ScRhGa4 (Cmcm) | r2SCAN | mean Bader basin volume (Sc): 12.1 Å³ | mean Bader basin volume (Rh): 19.8 Å³ | mean Bader basin volume (Ga): 17.1 Å³
BaZn2Ga (R-3m) | r2SCAN | mean Bader basin volume (Ba): 30.9 Å³ | mean Bader basin volume (Zn): 21.6 Å³ | mean Bader basin volume (Ga): 24.3 Å³
Ti2Nb3Sn2 (C2/m) | r2SCAN | mean Bader basin volume (Ti): 13.3 Å³ | mean Bader basin volume (Nb): 18.3 Å³ | mean Bader basin volume (Sn): 24.5 Å³
NaLiTl2Cl8 (I-4) | r2SCAN+rVV10 | mean Bader basin volume (Na): 9.5 Å³ | mean Bader basin volume (Li): 4.3 Å³ | mean Bader basin volume (Tl): 19.7 Å³ | mean Bader basin volume (Cl): 31.0 Å³
LaCuAs2 (I4/mmm) | r2SCAN | mean Bader basin volume (La): 21.3 Å³ | mean Bader basin volume (Cu): 13.2 Å³ | mean Bader basin volume (As): 24.4 Å³
SrZnO2 (R-3m) | r2SCAN | mean Bader basin volume (Sr): 17.3 Å³ | mean Bader basin volume (Zn): 20.4 Å³ | mean Bader basin volume (O): 18.7 Å³
Sr2Mn2O4Se (Pnma) | r2SCAN | mean Bader basin volume (Sr): 18.5 Å³ | mean Bader basin volume (Mn): 9.6 Å³ | mean Bader basin volume (O): 14.7 Å³ | mean Bader basin volume (Se): 38.5 Å³
Ba4Au3S (Pm) | r2SCAN | mean Bader basin volume (Ba): 29.8 Å³ | mean Bader basin volume (Au): 39.2 Å³ | mean Bader basin volume (S): 37.2 Å³